Calculated properties

Q: What does PBEsol on r²SCAN+rVV10 geometries give for rutile-structured TiO₂ with Al-for-Ti and F-for-O substitutions (1 and 1, respectively, per 8-f.u. supercell) (lowest-energy config. found, (001) film, ε_biaxial = 0%, SG Cm, ideal rutile axes a ≤ b) (remark: not checked against measurements)?
A: The mean Born effective charge Z*aa of Al is 3.59 e, the site-averaged b-axis Born effective charge of aluminum is 3.59 e, the mean aluminum Born dynamical charge along c is 3.85 e, the mean Born effective charge Z*aa of Ti is 5.77 e, the site-averaged b-axis Born effective charge of titanium is 5.77 e and the mean titanium Born dynamical charge along c is 6.90 e.